Computed values

Calculations on Zn₂SbFe₃O₈ [R-3m] with HSE06 hybrid DFT yield a mean atomic volume of 11.3 Å^3/atom. Calculations on Mo₃CAs [Cmcm] (+1.5% biaxial strain in the (001) plane) with r2SCAN meta-GGA yield an electronic DOS in a window of about ±0.2 eV centered on the Fermi energy of 0.750 states/eV per atom, a strain energy per atom of 5.940 meV atom⁻¹ and an average of the two in-plane principal stresses (tension taken as positive) of 4.482 GPa. With r2SCAN+rVV10, we obtain for Co3Pd2Si5 [P4/mmm] (on the lattice of Co3Ni2Si5) an electronic DOS in a window of about ±0.2 eV centered on the Fermi energy of 0.570 states/eV per atom. With mBJ, we obtain for Sr₂OPo [P4/nmm] a direction-averaged hole mass mh (harmonic mean) of 0.767 m_e. With vdW-DF, we obtain for LaH₂Br [R-3m] (+0.75% shear strain between [11-20] and [0001]) a direction-averaged hole mass mh (harmonic mean) of 0.629 m_e. With r2SCAN meta-GGA, we obtain for Mo₆Ni₇ [R-3m] (+3% uniaxial strain along [1-100]) a lattice parameter a of 4.810 Å, a c-axis length of 25.42 Å, a ρ of 9.865 g/cc, a mean NN distance of 2.449 Å, a shortest bond length from Mo to its first coordination sphere of 2.405 Å and a longest Mo–X distance (X = first-shell neighbor) of 3.056 Å. Calculations on MgCd₂ZnTe₄ [R3m] with r2SCAN meta-GGA (remark: doubtful: it includes the strain energy of another functional's geometry) yield an E_f of -0.67 eV/atom. Calculations on Fe3Pd3Pt2 [Pmmm] with GGA-PBEsol yield a net magnetic moment μ of 1.34 μB/atom. Calculations on TaVGe [Imma] (-2.4% uniaxial strain along [100]) with HSE06 hybrid DFT yield a calculated electronic band gap of 0.00 eV. With HSE06+D3, we obtain for CH3N3O2Se [P-1] (-0.8% biaxial strain in the (010) plane) a calculated minimum direct band gap of 5.207 eV. With GGA-PBEsol, we obtain for Sr2CN2Cl2 [P-3m1] a calculated electronic band gap of 3.61 eV. Calculations on Rb₄NaI₅ [Immm] with PET-OMat-S+D3(BJ) (machine-learned potential) yield a lowest zone-centre optic mode frequency (negative when imaginary) of -40.78 cm⁻¹.